Calculated properties

At the rev-vdW-DF2 level, gallium replacing zinc (site 2 of 3) in modified spinel Zn₂SiO₄ (substituted fraction x = 1/8) (remark: doubtful: it includes the strain energy of another functional's geometry) shows a substitution energy of 1.20 eV.